Formula & Space group & Case & Theory & Remark & Isotropic hyperfine parameter a for zirconium-91 [MHz] \\
\hline
ordered Hf0.5Zr0.5O2 & #7 & H-Ga pair (H_i–Ga_Hf), polar orthorhombic phase, Hf and Zr in alternate (001) planes, charge -1, spin 1/2, about C1 symmetry, nucleus: Zr with 7 O at 2.03 to 2.28 Å, 3.28 Å from the atom with the most spin & r2SCAN on HSE06 geometries & this charge is never the stable one; the isotropic part is numerically unsure by about 3 MHz; the isotropic part lacks core polarization; in a test radical the isotropic part was over 25% off the all-electron value & -2.73 \\
m-zirconium oxide & - & F-Ti pair (F_i–Ti_Zr), charge -2, spin 1/2, about C1 symmetry, nucleus: Zr with 7 O at 2.08 to 2.25 Å, 3.39 Å from the atom with the most spin & DD-PBE0 on HSE06 geometries & hardly checked against measurements for such a metal; the isotropic part is numerically unsure by about 3 MHz; the isotropic part lacks core polarization & -4.23 \\